{"compound": "Hf2NbAl", "space_group": "P4/mmm", "system": "neutral Al_Hf, 32 atoms per supercell", "method": "DFT (PBEsol)", "electronic density of states near the Fermi level (within about 0.4 eV) [states/eV per atom]": 0.884}
{"compound": "Al8C3N4", "space_group": "R-3m", "system": "F_N (site 2 of 2), 1-in-12 replacement", "method": "HSE12s", "electronic density of states near the Fermi level (within about 0.4 eV) [states/eV per atom]": 0.059}
{"compound": "1T-NbTe2", "space_group": "P-3m1", "system": "Sn substituting for Te, 12.5% Sn", "method": "optPBE-vdW", "electronic density of states near the Fermi level (within about 0.4 eV) [states/eV per atom]": 0.663}
{"compound": "Ti5In", "space_group": "P-62m", "method": "hybrid DFT (HSE06)", "electronic density of states near the Fermi level (within about 0.4 eV) [states/eV per atom]": 0.638}
{"compound": "La2BiO2", "space_group": "I4/mmm", "system": "Fe_Bi, Fe doping level: 11.1%", "method": "DFT (r2SCAN)", "remark": "doubtful: the cells may differ in a second way, such as a distortion that only some of them made, so their differences needn't come from the stated change", "electronic density of states near the Fermi level (within about 0.4 eV) [states/eV per atom]": 0.150, "spin polarisation in the vicinity of the Fermi level [%]": -16.91, "total magnetic moment per cell [Bohr magnetons]": 2.094, "largest single-site spin moment (m_max) [Bohr magnetons]": 2.486}
{"compound": "LaCoC", "space_group": "P42/mmc", "system": "Zr_La, 1-in-8 replacement", "method": "DFT (PBEsol)", "electronic density of states near the Fermi level (within about 0.4 eV) [states/eV per atom]": 0.694}
{"compound": "Y5NiSe4", "space_group": "I4/m", "system": "C substituting for Se, 1 in 12", "method": "DFT (PBEsol)", "electronic density of states near the Fermi level (within about 0.4 eV) [states/eV per atom]": 0.604}
{"compound": "HfZrTiN3", "space_group": "P2/m", "system": "neutral Hf_Zr, 24 atoms per supercell", "method": "DFT (LDA)", "electronic density of states near the Fermi level (within about 0.4 eV) [states/eV per atom]": 0.345}
{"compound": "TaSnS3Se", "space_group": "P3m1", "method": "revTPSS", "remark": "doubtful", "electronic density of states near the Fermi level (within about 0.4 eV) [states/eV per atom]": 0.289}
{"compound": "VHf3TaS10", "space_group": "P3m1", "system": "neutral V-on-Hf antisite (site 1 of 3), 45-atom cell", "method": "r²SCAN+D3(BJ)", "electronic density of states near the Fermi level (within about 0.4 eV) [states/eV per atom]": 0.337, "spin polarisation in the vicinity of the Fermi level [%]": 60.12, "largest single-site spin moment (m_max) [Bohr magnetons]": 1.276}
{"compound": "MgAu3Cu", "space_group": "C2/c", "system": "neutral Au-on-Mg antisite, 30-atom cell", "method": "DFT (PBEsol)", "electronic density of states near the Fermi level (within about 0.4 eV) [states/eV per atom]": 0.293}
{"compound": "TiMn3Ir2Al2", "space_group": "P-4m2", "system": "Co_Mn (14-fold site), 1-in-12 replacement", "method": "DFT (PBEsol)", "remark": "doubtful", "electronic density of states near the Fermi level (within about 0.4 eV) [states/eV per atom]": 0.555, "spin polarisation in the vicinity of the Fermi level [%]": 70.74, "total magnetic moment per cell [Bohr magnetons]": 6.142, "largest single-site spin moment (m_max) [Bohr magnetons]": 2.707}
{"compound": "Sr2InAs2", "space_group": "Cc", "system": "neutral As_In, 30 atoms per supercell", "method": "DFT (PBEsol)", "electronic density of states near the Fermi level (within about 0.4 eV) [states/eV per atom]": 0.239}
{"compound": "ordered Sr0.5Ca0.5Ag", "space_group": "Pmma", "system": "neutral V_Ca, 32 atoms per supercell", "method": "HISS", "electronic density of states near the Fermi level (within about 0.4 eV) [states/eV per atom]": 0.454}
{"compound": "La6RhCo", "space_group": "R-3", "system": "Ru_Rh, 1-in-4 replacement", "method": "r²SCAN+rVV10", "electronic density of states near the Fermi level (within about 0.4 eV) [states/eV per atom]": 1.065}
{"compound": "Y8Si5As", "space_group": "I-4", "system": "neutral V_Y (site 2 of 2), 28 atoms per supercell", "method": "DFT (LDA)", "electronic density of states near the Fermi level (within about 0.4 eV) [states/eV per atom]": 0.462}
{"compound": "Hf5Si3", "space_group": "P-31m", "system": "Ba_Hf (15-fold site), 1-in-30 replacement", "method": "DFT (r2SCAN)", "electronic density of states near the Fermi level (within about 0.4 eV) [states/eV per atom]": 0.484}
{"compound": "FeZn6", "space_group": "Fm-3m", "system": "Mn substituting for Fe, 1 in 4", "method": "DFT (r2SCAN)", "electronic density of states near the Fermi level (within about 0.4 eV) [states/eV per atom]": 0.343, "spin polarisation in the vicinity of the Fermi level [%]": -10.70, "total magnetic moment per cell [Bohr magnetons]": 5.396, "largest single-site spin moment (m_max) [Bohr magnetons]": 2.549}
{"compound": "Pt2AuZn6", "space_group": "C2/m", "method": "DFT (PBEsol)", "electronic density of states near the Fermi level (within about 0.4 eV) [states/eV per atom]": 0.259}
{"compound": "MgAgBi", "space_group": "P4/nmm", "method": "hybrid DFT (HSE06)", "electronic density of states near the Fermi level (within about 0.4 eV) [states/eV per atom]": 0.165}
{"compound": "Ni3AuO", "space_group": "Pm-3m", "system": "neutral V_Au, 35 atoms per supercell", "method": "r²SCAN+rVV10", "electronic density of states near the Fermi level (within about 0.4 eV) [states/eV per atom]": 1.266}
{"compound": "CaPtP", "space_group": "P-3m1", "method": "r²SCAN+SOC", "remark": "doubtful", "electronic density of states near the Fermi level (within about 0.4 eV) [states/eV per atom]": 0.420}
{"compound": "NiAs-type AlAs", "space_group": "P63/mmc", "system": "O substituting for As, 1 in 18", "method": "r²SCAN+rVV10", "electronic density of states near the Fermi level (within about 0.4 eV) [states/eV per atom]": 0.124}
{"compound": "Pd4Ag", "space_group": "R-3m", "method": "DFT (r2SCAN)", "electronic density of states near the Fermi level (within about 0.4 eV) [states/eV per atom]": 1.361}
{"compound": "ZrRh3Zn2", "space_group": "P-3m1", "method": "r²SCAN+SOC", "electronic density of states near the Fermi level (within about 0.4 eV) [states/eV per atom]": 0.349}
{"compound": "TaNbMo2P4", "space_group": "P3m1", "system": "neutral Nb_i, 48 atoms per supercell", "method": "hybrid DFT (HSE06)", "remark": "doubtful: a label or description may not fit the structure that was computed", "electronic density of states near the Fermi level (within about 0.4 eV) [states/eV per atom]": 0.344}
{"compound": "TiRh2Sn", "space_group": "I4/mmm", "system": "neutral Sn-on-Ti antisite, 32-atom cell", "method": "DFT (PBEsol)", "remark": "doubtful: the average over energy may be far from the value at the Fermi level itself, and can even change the other way", "electronic density of states near the Fermi level (within about 0.4 eV) [states/eV per atom]": 0.602}
{"compound": "BaAgAlGe2", "space_group": "I-4m2", "system": "neutral Ge-on-Al antisite, 25-atom cell", "method": "DFT (r2SCAN)", "electronic density of states near the Fermi level (within about 0.4 eV) [states/eV per atom]": 0.322}
{"compound": "Zr2CuS4", "space_group": "I41/amd", "method": "optPBE-vdW", "electronic density of states near the Fermi level (within about 0.4 eV) [states/eV per atom]": 0.403}
{"compound": "La2RhAu3Zn4", "space_group": "P-4m2", "system": "neutral La_Au (4-fold site), 30 atoms per supercell", "method": "BEEF-vdW", "electronic density of states near the Fermi level (within about 0.4 eV) [states/eV per atom]": 0.633}
{"compound": "ZrPd5Zn4", "space_group": "P4/mmm", "method": "r²SCAN-L", "electronic density of states near the Fermi level (within about 0.4 eV) [states/eV per atom]": 0.431}
{"compound": "ordered In0.6Ga0.4Te", "space_group": "C2/m", "method": "DFT (LDA)", "electronic density of states near the Fermi level (within about 0.4 eV) [states/eV per atom]": 0.422}